According to PBEsol, TiNb2Mo3 (#35) has a Debye temperature from elastic wave velocities of 380.1 K.